Calculated properties

r²SCAN+rVV10 predicts that RbCu₂HfCl₈ [P1̄] has a volume of 26.3 Å³ per atom. r2SCAN predicts that Ti₄ZnGaC₂ [P6̄m2] has a formation energy of -0.73 eV per atom.